Simulation summary

Q: What does HSE06 hybrid DFT give for a Na-on-Ca substitution (NaCa) in Ca2TeF2 [I4/mmm] (substitution level 1/10) (remark: doubtful: it includes the strain energy of another functional's geometry)?
A: The ΔE_sub is 2.39 eV.

Task: estimate the DFT-LDA result for ZrHf2S4Se2 [C2] (remark: doubtful).
Answer: electron effective mass m* 0.53 m₀

Q: What does HSE06 hybrid DFT give for Sr2HfTe4 (strontium hafnium telluride) [Pbam]?
A: The theoretical band gap is 1.04 eV.

Q: What does HSE06 hybrid DFT give for the (110) surface of Sc5Co4Ga [P4/mmm] (8.8 Å film)?
A: The work function Φ is 3.96 eV.